Calculated properties

vdW-DF2 predicts that C substituting for S (site 3 of 4) in 6R-TaS2 [R3m] (1 in 16) has a DOS within ~0.4 eV of EF of 0.476 states/eV per atom.
r²SCAN+SOC gives neutral V_W (next to 2 Ti and 12 W) in monoclinic Ti3W5 [C2/m, no. 12] (24 atoms/cell) a DOS within ~0.4 eV of EF of 1.054 states/eV per atom.
DFT (PBEsol) gives monoclinic V5Se8 [C2/m, no. 12] a DOS within ~0.4 eV of EF of 0.697 states/eV per atom, an electron spin polarization in an energy window around EF of 18.88 % and a largest atomic spin magnetic moment of 1.550 μ_B.
HSE03 predicts that neutral V_Ti in tetragonal TiAuAl2 [P4/mmm, no. 123] (32 atoms/cell) has a DOS within ~0.4 eV of EF of 0.405 states/eV per atom.
hybrid DFT (HSE06) predicts that Ru2AgNi3 [Pm] has a DOS within ~0.4 eV of EF of 0.355 states/eV per atom, an electron spin polarization in an energy window around EF of -35.56 % and a largest atomic spin magnetic moment of 1.966 μ_B.
DFT (PBEsol) predicts that PdPtNi2SiGe [P21/m] has a DOS within ~0.4 eV of EF of 0.237 states/eV per atom and a mixing energy relative to PdPtNi2Ge2 and PdPtNi2Si2 in the P21/m structure of -0.696 meV/atom.
HISS predicts that neutral V_Ga in cubic Sr3GaO [Pm-3m, no. 221] (40 atoms/cell) has a DOS within ~0.4 eV of EF of 0.436 states/eV per atom.
DFT (r2SCAN) predicts that neutral V_O in rhombohedral NiTeO2 [R-3m, no. 166] (32 atoms/cell) has a DOS within ~0.4 eV of EF of 0.331 states/eV per atom, an electron spin polarization in an energy window around EF of 2.64 %, a cell spin magnetic moment of 1.221 μ_B and a largest atomic spin magnetic moment of 1.632 μ_B.
OFR2 gives a neutral Ag vacancy in Mg2AgGeTe4 [I-42m] (32-atom cell) a DOS within ~0.4 eV of EF of 0.269 states/eV per atom.
TM predicts that monoclinic NiPt7Al4 [Pm, no. 6] has a DOS within ~0.4 eV of EF of 0.429 states/eV per atom.
r²SCAN+rVV10 predicts that Pb_Sn in monoclinic Cu2SnTe3 [Cm, no. 8] (1/5 substitution) has a DOS within ~0.4 eV of EF of 0.233 states/eV per atom.
rVV10 predicts that monoclinic MoWPt4Ni3 [Cm, no. 8] has a DOS within ~0.4 eV of EF of 0.647 states/eV per atom.